Calculated properties

According to r²SCAN, a Ga atom (bonded to 4 O at 1.80 to 1.89 Å) (the lower in coupling of 2 such) in low-density amorphous structure of InGaZnO4 at 5.53 grams per cubic centimetre (defect-free, quenched sample 5) (remark: such values missed their lab check; a learned potential made the glass) has a quadrupole coupling C_Q of ⁷¹Ga of 20.8 MHz and a field-gradient asymmetry η of 0.22.

At the LAK on r2SCAN geometries level, a Ga atom (bonded to 5 O; 2.97 Å from the defect) at an O vacancy (charge 0; the missing O was bonded to 3 Ga; nearest metals Ga at 1.4 Å, Ga at 1.6 Å, Ga at 2.1 Å, Ga at 3.0 Å and Ga at 3.4 Å) in Ga2O3 with an amorphous structure (remark: such values missed their lab check; a learned potential made the glass) shows a quadrupole coupling C_Q of ⁷¹Ga of 15.6 MHz.